First-principles data

Formula; Symmetry; Theory; Average distance between As and its 4 nearest neighbours [Å]; Average distance between Sb and its 4 nearest neighbours [Å]
In4Al4P4SbAs3; Cm; DFT-PBEsol; 2.542; 2.646